First-principles data

r²SCAN predicts that Gd3Pt (space group Pnma) has a ħω_p of 1.59 eV, an rms Fermi velocity ⟨v_F²⟩^(1/2) of 1.87 ×10⁵ m/s, a ρ0 × λ of 40.0 ×10⁻¹⁶ Ω m², a plasma frequency along the direction where it is lowest of 1.52 eV, a maximum plasma frequency of 1.71 eV and a ρ × λ (best axis) of 35.4 ×10⁻¹⁶ Ω m².
r²SCAN predicts that YCoCuGe2 (space group I-4m2) has an average Bader volume per Y atom of 15.4 Å^3, an average Bader volume per Co atom of 14.1 Å^3, an average Bader volume per Cu atom of 13.9 Å^3 and an average Bader volume per Ge atom of 19.2 Å^3.